At the ωB97M-V//r²SCAN+rVV10 level, the reaction O-Mn(C5H5)* + N2H4 → O-Mn(NHNH2)* + CpH (co-reactant's ligand exchange; following O-H* + MnCp2 → O-Mn(C5H5)* + CpH; the grafted Mn is bonded to one O and one OH of the surface) on OH-terminated α-cristobalite SiO2(101), 4.9 single SiOH/nm² (periodic surface cell, 1.63 nm²) (remark: not checked against measurements; the reference surface isn't in its lowest form) shows an adsorption energy before reaction (negative if bound) of -1.07 eV and a reaction energy from separated reactants to separated products, best site found of 1.07 eV.
According to r²SCAN+rVV10, the reaction NH3(g) → NH2* + H* (dissociative adsorption) at two top atoms that face each other across a trough (bare Si and bare Si) on otherwise H-covered Si(110) (1.25 nm² cell) (remark: not checked against measurements) has an adsorption energy before reaction (negative if bound) of -1.61 eV and a product energy referenced to the separated reactants of -2.48 eV.
At the ωB97M-V//r²SCAN+rVV10 level, the reaction Ge-H* + Si2Cl6 → Ge-Si(SiCl3)Cl2* + HCl (ligand exchange on a hydrogen-ended surface; SiCl3 = trichlorosilyl) on H-terminated Ge(100)-(2×1) with one H per dimer atom (periodic surface cell, 1.28 nm²) (remark: not checked against measurements) shows an adsorption energy before reaction (negative if bound) of -0.67 eV, a reaction energy after desorption of the gaseous product, relative to the separated reactants of 0.08 eV, a reaction energy from separated reactants to separated products, best site found of 0.02 eV, an E_rxn with the gaseous product still adsorbed, relative to the separated reactants of -0.06 eV and a product desorption energy of 0.14 eV.